Simulation summary

RPBE on rescaled rev-vdW-DF2 geometries predicts that Sn substituting for one Si atom at a depth of 4.4 Å in Si-terminated tetragonal MoSi2(112) (remark: the same calculation in rev-vdW-DF2 missed its lab check on pure metals) has a substitution energy referenced to solid α-Sn and solid Si of 1.96 eV.